Simulation summary

We ran GGA-PBE on ZB InP (-2% uniaxial strain along [110]) and found that its E_strained − E_unstrained is 2.881 meV atom⁻¹ and its uniaxial tensile stress (negative in compression) is -1.746 GPa. We ran GGA-PBEsol on Al5Co3 (Pm, #6) (+2% biaxial strain in the (001) plane, other dimensions held) (remark: doubtful) and found that its E_strained − E_unstrained is 10.77 meV atom⁻¹. When AlGa6P2As5 (Cm, #8) (-0.5% uniaxial strain along [100]) is calculated with SevenNet-l3i5 (machine-learned potential), the E_strained − E_unstrained is 0.119 meV atom⁻¹ and the uniaxial tensile stress (negative in compression) is -0.328 GPa. We ran PET-MAD-S 1.6 (machine-learned potential) on NbTa2TiC4 (R3m, #160) (-1% biaxial strain in the (0001) plane) and found that its E_strained − E_unstrained is 2.820 meV atom⁻¹ and its direction-averaged in-plane stress σip (positive for tension) is -4.211 GPa. When NbRuSr2O6 (I4/m, #87) (+1.6% biaxial strain in the (001) plane) is calculated with MACE-MPA-0 (machine-learned potential), the E_strained − E_unstrained is 4.457 meV atom⁻¹ and the direction-averaged in-plane stress σip (positive for tension) is 3.349 GPa. When monoclinic InSe (+2.25% uniaxial strain along [010], other dimensions held) is calculated with PBE+D3(BJ), the E_strained − E_unstrained is 2.897 meV atom⁻¹ and the uniaxial tensile stress (negative in compression) is 1.585 GPa. When CuAu-ordered Ga2SbAs (-0.8% biaxial strain in the (100) plane) is calculated with optB88-vdW, the E_strained − E_unstrained is 1.174 meV atom⁻¹ and the direction-averaged in-plane stress σip (positive for tension) is -0.899 GPa. When CoNiO2 (P2/m) (-3% biaxial strain in the (010) plane, other dimensions held) is calculated with rigid-ion Morse (force field) (remark: doubtful), the E_strained − E_unstrained is 24.35 meV atom⁻¹ and the direction-averaged in-plane stress σip (positive for tension) is -15.02 GPa. When FePI (Pmn21, #31) (+1% uniaxial strain along [010]) is calculated with revPBE, the E_strained − E_unstrained is 0.521 meV atom⁻¹ and the uniaxial tensile stress (negative in compression) is 0.768 GPa. When pyrargyrite Ag3SbS3 (R3c) (+2.4% biaxial strain in the (0001) plane) is calculated with PET-OMat-S+D3(BJ) (machine-learned potential), the E_strained − E_unstrained is 1.330 meV atom⁻¹ and the direction-averaged in-plane stress σip (positive for tension) is 0.450 GPa. When Heusler SnFe2Ti (Fm-3m, #225) (+0.5% biaxial strain in the (001) plane) is calculated with CHGNet 0.3.0 (machine-learned potential), the E_strained − E_unstrained is 0.196 meV atom⁻¹ and the direction-averaged in-plane stress σip (positive for tension) is 0.273 GPa. We ran GGA-PBE on CLYC (YLiCs2Cl6) (-0.5% biaxial strain in the (110) plane) and found that its E_strained − E_unstrained is 0.237 meV atom⁻¹ and its direction-averaged in-plane stress σip (positive for tension) is -0.190 GPa. When rock salt LaSb (Fm-3m, #225) (-1% biaxial strain in the (001) plane) is calculated with PET-OMat-S (machine-learned potential), the E_strained − E_unstrained is 2.945 meV atom⁻¹ and the direction-averaged in-plane stress σip (positive for tension) is -1.392 GPa. When GaCuSiO4 (Cc, #9) (+1% biaxial strain in the (001) plane, other dimensions held) is calculated with r2SCAN+D4, the E_strained − E_unstrained is 1.765 meV atom⁻¹ and the direction-averaged in-plane stress σip (positive for tension) is 2.444 GPa. When Cd3MgS4 (Amm2, #38) (-4.5% uniaxial strain along [001]) is calculated with PET-OMat-S (machine-learned potential), the E_strained − E_unstrained is 4.276 meV atom⁻¹ and the uniaxial tensile stress (negative in compression) is -1.122 GPa. We ran PBE+D3(BJ) on Mg4H2O5 (P-3m1, #164) (+1.5% uniaxial strain along [1-100], other dimensions held) and found that its E_strained − E_unstrained is 1.491 meV atom⁻¹ and its uniaxial tensile stress (negative in compression) is 3.721 GPa. When Al2Ga2P3As (Amm2, #38) (+1.8% shear strain between [001] and [010]) is calculated with SevenNet-l3i5+D3(BJ) (machine-learned potential), the E_strained − E_unstrained is 1.103 meV atom⁻¹ and the tangential stress is 0.948 GPa. When rock salt PbTe (-0.75% uniaxial strain along [111]) is calculated with CHGNet 0.3.0 (machine-learned potential), the E_strained − E_unstrained is 0.077 meV atom⁻¹ and the uniaxial tensile stress (negative in compression) is -0.092 GPa. We ran PET-OMat-S+D3(BJ) (machine-learned potential) on In6As5N (P31m) (+2.4% biaxial strain in the (0001) plane, other dimensions held) and found that its E_strained − E_unstrained is 12.50 meV atom⁻¹ and its direction-averaged in-plane stress σip (positive for tension) is 3.050 GPa. When IrCo3Si4 (R3) (+3% shear strain between [0001] and [1-100]) is calculated with r²SCAN, the E_strained − E_unstrained is 3.388 meV atom⁻¹ and the tangential stress is 3.251 GPa. We ran PET-OMat-S (machine-learned potential) on β-ZnP2O6 (+1% uniaxial strain along [010], other dimensions held) and found that its E_strained − E_unstrained is 0.344 meV atom⁻¹ and its uniaxial tensile stress (negative in compression) is 0.767 GPa. When WN (P63/mmc) (-3% biaxial strain in the (0001) plane) is calculated with PET-OMat-S (machine-learned potential), the E_strained − E_unstrained is 48.06 meV atom⁻¹ and the direction-averaged in-plane stress σip (positive for tension) is -26.74 GPa. We ran PBEsol+D3 on CdS (P63/mmc, #194) (+3% biaxial strain in the (11-20) plane) and found that its E_strained − E_unstrained is 13.59 meV atom⁻¹ and its direction-averaged in-plane stress σip (positive for tension) is 3.658 GPa. When TaNbAs2 (Imm2) (+0.8% biaxial strain in the (100) plane) is calculated with LAK, the E_strained − E_unstrained is 1.736 meV atom⁻¹ and the direction-averaged in-plane stress σip (positive for tension) is 1.976 GPa. When PtPdTeSe3 (Pc) (+3% biaxial strain in the (001) plane) is calculated with optB88-vdW (remark: doubtful: it relaxed to a cell whose proportions differ from the given one's by over 8%), the E_strained − E_unstrained is 11.90 meV atom⁻¹ and the direction-averaged in-plane stress σip (positive for tension) is 2.463 GPa. We ran PET-OMat-S (machine-learned potential) on FeBi2ScO6 (R3, #146) (+2.4% biaxial strain in the (0001) plane) and found that its E_strained − E_unstrained is 12.65 meV atom⁻¹ and its direction-averaged in-plane stress σip (positive for tension) is 5.978 GPa. We ran MACE-MPA-0 (machine-learned potential) on VTiSi2 (Immm, #71) (+3% uniaxial strain along [001]) and found that its E_strained − E_unstrained is 4.707 meV atom⁻¹ and its uniaxial tensile stress (negative in compression) is 3.563 GPa. We ran SevenNet-l3i5 (machine-learned potential) on In6ScLa (P4/mmm, #123) (+1.2% biaxial strain in the (001) plane) and found that its E_strained − E_unstrained is 1.171 meV atom⁻¹ and its direction-averaged in-plane stress σip (positive for tension) is 0.606 GPa. When InSc4N5 (Immm, #71) (-1.5% biaxial strain in the (001) plane) is calculated with r²SCAN, the E_strained − E_unstrained is 8.235 meV atom⁻¹ and the direction-averaged in-plane stress σip (positive for tension) is -7.298 GPa. When CrWN (P4/nmm, #129) (+1% uniaxial strain along [110]) is calculated with PET-OMat-S (machine-learned potential), the E_strained − E_unstrained is 2.166 meV atom⁻¹ and the uniaxial tensile stress (negative in compression) is 6.301 GPa. We ran GGA-PBEsol on an isolated sheet of MoWSe4 (+1.5% uniaxial strain in its plane, at right angles to a shortest lattice vector) and found that its E_strained − E_unstrained is 2.404 meV atom⁻¹ and its uniaxial membrane stress (negative in compression) is 1.708 N/m. We ran GGA-PBEsol on TiHfSr2O6 (P4/m, #83) (-1% uniaxial strain along [001]) and found that its E_strained − E_unstrained is 1.258 meV atom⁻¹ and its uniaxial tensile stress (negative in compression) is -3.120 GPa.